First-principles data

- ZrMo2 Laves phase, (311) surface plane: r2SCAN WF 3.86 eV
- hexagonal SrP (space group P-62m): HSE06 theoretical E_g 1.14 eV
- monoclinic Hf5NbC6 (space group C2/m): r2SCAN enthalpy of formation -1.03 eV per atom
- CoAlSi (space group P21/m): r2SCAN magnetization M 0.00 μB/atom